{"formula": "klockmannite CuSe", "sg": "P63/mmc", "case": "at 3 GPa", "xc": "SCAN", "N(E) within ~0.4 eV of EF [states/eV per atom]": 0.305}
{"formula": "orthorhombic PbHfCSn", "sg": "Pmm2", "case": "in the PbVCSn lattice", "xc": "PBE+D3(BJ)", "N(E) within ~0.2 eV of EF [states/eV per atom]": 0.507}